Relaxed structures from a DFT study of the reaction O-H* + TiF4 → O-TiF3* + HF (first ligand exchange) on hydroxylated anatase TiO2(001), with 4.7 terminal OH per nm²

They can include metastable forms and reference structures, such as a clean host or a free molecule. Learned potentials proposed many of the starting structures, and made any amorphous part.

A slab (F3H11O78Ti37), relaxed in r2SCAN+rVV10 with the first 63 atoms held:
129
Lattice="11.3252 0 0 0 11.3252 0 0 0 27.5" pbc="T T F"
H 8.209 0.358 6
H 1.219 0.565 6.51
H 5.074 3.08 6.616
O 7.602 0.597 6.709
H 11.316 2.146 6.725
O 0.296 0.587 6.818
O 3.492 0.589 6.821
H 3.692 1.567 6.768
H 7.426 2.144 6.76
O 11.254 3.138 6.788
O 4.137 3.077 6.883
O 7.269 3.125 6.881
O 0.017 5.879 7.621
O 3.733 5.895 7.627
O 7.56 5.909 7.598
O 11.28 9.149 7.622
O 3.805 9.166 7.598
O 7.571 9.197 7.658
Ti 11.31 4.165 8.206
Ti 3.755 10.856 8.22
Ti 7.536 10.867 8.233
Ti 3.772 4.221 8.28
Ti 7.527 4.213 8.252
Ti 11.322 10.812 8.269
Ti -0.001 7.499 8.414
Ti 3.772 7.538 8.405
Ti 7.549 7.511 8.417
O 9.453 11.131 8.65
O 5.666 11.151 8.643
O 1.91 3.917 8.657
O 9.411 4.004 8.693
O 5.644 4.198 8.778
O 5.663 7.532 8.775
O 9.434 7.519 8.785
O 1.884 7.566 8.78
O 1.871 10.9 8.752
O 3.765 3.738 10.233
O 7.541 3.722 10.218
O 11.323 3.737 10.187
O 7.551 11.246 10.197
O 11.315 11.25 10.237
O 3.781 11.277 10.204
O 3.774 7.502 10.328
O 7.546 7.479 10.333
O 11.324 7.494 10.337
Ti 1.874 3.714 10.639
Ti 9.431 3.734 10.633
Ti 5.655 11.305 10.639
Ti 9.438 11.298 10.65
Ti 5.659 3.75 10.664
Ti 1.887 7.501 10.727
Ti 5.658 7.518 10.728
Ti 9.437 7.51 10.728
Ti 1.89 11.271 10.658
O 1.876 1.839 11.058
O 5.665 1.846 11.06
O 9.434 1.844 11.06
O 1.883 5.615 11.093
O 5.657 5.632 11.125
O 9.435 5.617 11.103
O 1.894 9.389 11.119
O 5.66 9.404 11.093
O 9.427 9.398 11.096
O 5.646 11.285 12.596
O 9.435 11.299 12.64
O 1.867 3.723 12.672
O 5.669 3.722 12.694
O 9.431 3.726 12.679
O 1.889 7.51 12.677
O 5.657 7.518 12.702
O 9.429 7.51 12.686
O 1.881 11.295 12.655
Ti 1.881 9.412 13.041
Ti 5.651 9.408 13.03
Ti 9.432 9.416 13.029
Ti 5.65 1.824 13.072
Ti 1.877 1.86 13.102
Ti 9.431 1.868 13.101
Ti 1.881 5.611 13.106
Ti 5.669 5.586 13.125
Ti 9.437 5.604 13.125
O 3.768 9.424 13.436
O 7.541 9.423 13.42
O 11.32 9.395 13.426
O 7.55 1.818 13.517
O 11.309 1.813 13.547
O 3.761 1.85 13.519
O 3.784 5.619 13.538
O 11.323 5.61 13.545
O 7.542 5.625 13.565
O 5.661 1.363 14.944
O 1.901 5.982 15.014
O 1.878 9.415 14.992
O 9.429 9.406 14.971
O 5.658 9.477 14.982
O 1.885 1.693 15.082
O 9.402 1.727 15.11
O 5.649 5.757 15.129
O 9.441 5.864 15.069
Ti 7.543 9.412 15.335
Ti 11.316 9.407 15.347
Ti 3.769 9.433 15.356
Ti 0.003 1.434 15.519
Ti 3.785 1.408 15.488
Ti 7.528 1.395 15.474
Ti 0.01 6.092 15.526
Ti 3.778 6.087 15.497
Ti 7.56 6.052 15.552
O 3.809 7.767 16.104
O 7.513 7.761 16.089
O 11.309 7.792 16.149
O 7.609 11.063 16.125
O 11.285 11.083 16.101
O 3.721 11.058 16.16
O 4.157 2.535 16.813
H 5.994 2.546 16.944
O 6.979 2.515 16.862
O 0.185 5.047 16.931
O 0.01 2.508 16.991
H 3.902 3.496 16.959
H 0.167 4.045 16.986
O 3.497 4.99 16.956
O 7.681 5.07 17.033
H 2.621 5.051 17.367
H 10.582 2.432 17.617
F 9.107 2.621 18.342
Ti 7.767 3.859 18.37
F 6.203 3.547 19.125
F 8.493 4.854 19.629

A slab (F3H11O78Ti37), relaxed in r2SCAN+rVV10 with the first 63 atoms held:
129
Lattice="11.3252 0 0 0 11.3252 0 0 0 27.5" pbc="T T F"
H 8.209 0.358 6
H 1.219 0.565 6.51
H 5.074 3.08 6.616
O 7.602 0.597 6.709
H 11.316 2.146 6.725
O 0.296 0.587 6.818
O 3.492 0.589 6.821
H 3.692 1.567 6.768
H 7.426 2.144 6.76
O 11.254 3.138 6.788
O 4.137 3.077 6.883
O 7.269 3.125 6.881
O 0.017 5.879 7.621
O 3.733 5.895 7.627
O 7.56 5.909 7.598
O 11.28 9.149 7.622
O 3.805 9.166 7.598
O 7.571 9.197 7.658
Ti 11.31 4.165 8.206
Ti 3.755 10.856 8.22
Ti 7.536 10.867 8.233
Ti 3.772 4.221 8.28
Ti 7.527 4.213 8.252
Ti 11.322 10.812 8.269
Ti -0.001 7.499 8.414
Ti 3.772 7.538 8.405
Ti 7.549 7.511 8.417
O 5.666 11.151 8.643
O 1.909 3.917 8.657
O 9.411 4.004 8.693
O 9.453 11.131 8.65
O 5.644 4.198 8.778
O 5.663 7.532 8.775
O 9.434 7.519 8.785
O 1.884 7.566 8.78
O 1.871 10.9 8.752
O 3.765 3.738 10.233
O 7.541 3.722 10.218
O 11.323 3.737 10.187
O 7.551 11.246 10.197
O 11.315 11.25 10.237
O 3.781 11.277 10.204
O 3.774 7.502 10.328
O 7.546 7.479 10.333
O 11.324 7.494 10.337
Ti 1.874 3.714 10.639
Ti 9.431 3.734 10.633
Ti 5.655 11.305 10.639
Ti 9.438 11.298 10.65
Ti 5.659 3.75 10.664
Ti 1.887 7.501 10.727
Ti 5.658 7.518 10.728
Ti 9.437 7.509 10.728
Ti 1.89 11.271 10.658
O 1.876 1.839 11.058
O 5.665 1.846 11.059
O 9.434 1.844 11.06
O 1.883 5.615 11.093
O 5.657 5.631 11.125
O 9.435 5.617 11.103
O 1.894 9.389 11.119
O 5.66 9.404 11.093
O 9.427 9.398 11.096
O 1.93 11.285 12.635
O 5.659 11.297 12.635
O 9.4 11.291 12.618
O 1.885 3.719 12.671
O 5.664 3.737 12.69
O 9.433 3.723 12.68
O 1.875 7.504 12.698
O 5.662 7.524 12.683
O 9.451 7.514 12.695
Ti 1.893 9.4 13.04
Ti 5.662 9.421 13.031
Ti 9.432 9.407 13.029
Ti 1.917 1.835 13.083
Ti 9.405 1.843 13.083
Ti 5.661 1.868 13.087
Ti 1.892 5.583 13.118
Ti 5.661 5.621 13.132
Ti 9.431 5.584 13.119
O 3.776 9.387 13.435
O 7.549 9.394 13.428
O 0 9.491 13.428
O 3.792 1.838 13.521
O 7.531 1.833 13.521
O 11.324 1.819 13.483
O -0.001 5.649 13.537
O 3.764 5.622 13.558
O 7.56 5.63 13.557
O 1.909 1.547 15.012
O 9.413 1.545 15.011
O 1.883 9.441 14.993
O 5.663 9.4 14.986
O 9.44 9.451 14.981
O 5.661 1.68 15.083
O 1.857 5.761 15.092
O 9.466 5.765 15.092
O 5.662 5.912 15.053
Ti 7.55 9.387 15.348
Ti 11.324 9.497 15.336
Ti 11.323 1.496 15.405
Ti 3.776 9.384 15.352
Ti 3.784 1.394 15.513
Ti 7.537 1.393 15.513
Ti 3.774 6.05 15.548
Ti 7.55 6.053 15.548
Ti 11.324 6.06 15.498
O 11.321 7.741 16.002
O 3.727 7.765 16.14
O 7.601 7.769 16.138
O 3.79 11.053 16.124
O 7.534 11.051 16.126
O 11.324 11.125 16.127
O 11.323 2.929 16.458
O 3.675 2.457 16.992
O 7.646 2.459 16.988
H 3.849 4.031 17.039
H 7.477 4.034 17.039
O 3.82 5.024 16.963
O 7.508 5.028 16.964
O 11.32 5.292 17.302
H 2.985 2.323 17.666
H 8.335 2.317 17.663
H 11.298 5.968 17.994
Ti 11.31 3.506 18.237
F 1.48 2.631 18.684
F 9.84 2.574 18.659
F 11.259 4.614 19.656
